Simulation summary

compound	space group	functional	result	experiment
Cs₆OTe	P2₁/m	r²SCAN+rVV10	ρ 3.62 g/cm^3; energy relative to competing phases 47 meV/atom; cohesive energy per atom 2.17 eV/atom; density of states at the Fermi energy 0.36 per eV per atom	-
Cs₂Rb₆K₄Na₂Si₄Te₃F₂₄	R3̄m	r²SCAN	ρ 3.23 g/cm^3; energy relative to competing phases 31 meV/atom; cohesive energy per atom 4.24 eV/atom	-
GeV₂MoO₁₀	P2₁	r²SCAN+U	ρ 3.44 g/cm^3; energy relative to competing phases 20 meV/atom	-
Y₆Pd₁₆Si₇	Fm3̄m	r²SCAN	ρ 8.40 g/cm^3; energy relative to competing phases 54 meV/atom; cohesive energy per atom 5.15 eV/atom; density of states at the Fermi energy 0.51 per eV per atom	-
ordered Sn₀.₂₅Ge₀.₇₅O₂	P4̄2₁m	r²SCAN	ρ 6.44 g/cm^3; energy relative to competing phases 33 meV/atom; cohesive energy per atom 4.93 eV/atom	-
HgV2O6	C2/m	r²SCAN+D4	ρ 6.03 g/cm^3; energy relative to competing phases -15 meV/atom	-
InGeO3	P-31m	r²SCAN	ρ 5.35 g/cm^3; energy relative to competing phases 84 meV/atom; cohesive energy per atom 4.60 eV/atom	-
ZrTaN₂	R3̄m	r²SCAN	ρ 11.06 g/cm^3; energy relative to competing phases 173 meV/atom; cohesive energy per atom 7.26 eV/atom; density of states at the Fermi energy 0.34 per eV per atom	-
KZr4Ge4Sb2Te2	I4/mmm	r²SCAN+rVV10	ρ 6.68 g/cm^3; cohesive energy per atom 4.82 eV/atom; density of states at the Fermi energy 0.255 per eV per atom	-
Y₉Mg₁₇	Cmmm	r²SCAN	ρ 3.01 g/cm^3; energy relative to competing phases 26 meV/atom; cohesive energy per atom 2.64 eV/atom; density of states at the Fermi energy 0.54 per eV per atom	-
NdSiC₆	P6/mmm	r²SCAN+D4	ρ 4.28 g/cm^3; energy relative to competing phases 37 meV/atom; density of states at the Fermi energy 0.25 per eV per atom	-
Hf3Ti2TaPd8	P4/mmm	r²SCAN	ρ 11.88 g/cm^3; cohesive energy per atom 5.59 eV/atom; density of states at the Fermi energy 0.753 per eV per atom	-
LaTa₈C₈	Cmmm	r²SCAN	ρ 11.70 g/cm^3; energy relative to competing phases 141 meV/atom; cohesive energy per atom 8.08 eV/atom; density of states at the Fermi energy 0.44 per eV per atom	-
La2NiBi	Pnma	r²SCAN+rVV10	ρ 7.89 g/cm^3; energy relative to competing phases -1 meV/atom; cohesive energy per atom 4.77 eV/atom; density of states at the Fermi energy 0.21 per eV per atom	-
CaIr2Be2	I4/mmm	r²SCAN	ρ 9.74 g/cm^3; energy relative to competing phases 172 meV/atom; cohesive energy per atom 5.17 eV/atom; density of states at the Fermi energy 0.30 per eV per atom	-
W2NiPt3	P21/m	r²SCAN	ρ 19.31 g/cm^3; energy relative to competing phases 9 meV/atom; cohesive energy per atom 6.55 eV/atom; density of states at the Fermi energy 0.57 per eV per atom	-
Zr2AlSi3	Amm2	r²SCAN	ρ 4.76 g/cm^3; energy relative to competing phases 19 meV/atom; cohesive energy per atom 5.47 eV/atom; density of states at the Fermi energy 0.25 per eV per atom	-
MgGa₂Al₂O₇	P2₁/m	r²SCAN	ρ 4.53 g/cm^3; energy relative to competing phases 90 meV/atom; cohesive energy per atom 5.56 eV/atom	-
W₆Re₈Os	P4₂/mnm	r²SCAN	ρ 20.14 g/cm^3; cohesive energy per atom 7.72 eV/atom; density of states at the Fermi energy 0.573 per eV per atom	-
MgZnSn2As4	I-4	r²SCAN+rVV10	ρ 4.98 g/cm^3; energy relative to competing phases 8 meV/atom; cohesive energy per atom 3.15 eV/atom	-
CsSc₂OsS₂	P3̄m1	r²SCAN	ρ 5.84 g/cm^3; cohesive energy per atom 4.85 eV/atom; density of states at the Fermi energy 0.138 per eV per atom	-
Sr4MnO6	R-3c	GGA-PBEsol	ρ 5.39 g/cm^3; energy relative to competing phases 28 meV/atom	-
bismuth diselenide (BiSe₂)	P3̄m1	GGA-PBEsol	ρ 7.82 g/cm^3; energy relative to competing phases 137 meV/atom; density of states at the Fermi energy 0.59 per eV per atom	-
Co₂IrPt₂	R3̄m	r²SCAN	ρ 17.10 g/cm^3; energy relative to competing phases 76 meV/atom; cohesive energy per atom 5.62 eV/atom; density of states at the Fermi energy 0.91 per eV per atom	-
HfAl₈C₇	R3̄m	r²SCAN	ρ 4.29 g/cm^3; energy relative to competing phases 7 meV/atom; cohesive energy per atom 5.85 eV/atom; density of states at the Fermi energy 0.09 per eV per atom	-
germanium dioxide (GeO₂)	Pbca	r²SCAN+rVV10	ρ 6.04 g/cm^3; cohesive energy per atom 5.09 eV/atom	GeO2 (amorphous, glass): density = 3.65 g/cm³; GeO2 (tetragonal, P42/mnm): cohesive energy = 4.9919 eV per atom (0 K)
BaYZr₃Os₂SnS	P4/nmm	r²SCAN	ρ 7.85 g/cm^3; energy relative to competing phases 33 meV/atom; cohesive energy per atom 6.10 eV/atom; density of states at the Fermi energy 0.50 per eV per atom	-
KLiSbH	P4/nmm	r²SCAN+rVV10	ρ 2.88 g/cm^3; energy relative to competing phases 122 meV/atom; cohesive energy per atom 2.32 eV/atom	-
NbMnFe₂Sn₈	P422	r²SCAN+rVV10	ρ 8.22 g/cm^3; energy relative to competing phases 76 meV/atom; cohesive energy per atom 3.96 eV/atom; density of states at the Fermi energy 0.43 per eV per atom	-
Sr₁₆Ti₁₅PoO₄₈	P1̄	HSE	ρ 5.33 g/cm^3	-
Ge3Ir2Te3	R-3	r²SCAN	ρ 8.95 g/cm^3; energy relative to competing phases -44 meV/atom; cohesive energy per atom 4.49 eV/atom	-
Ba₆Mg₁₉Al₅	F4̄3m	r²SCAN	ρ 2.76 g/cm^3; cohesive energy per atom 2.15 eV/atom; density of states at the Fermi energy 0.497 per eV per atom	-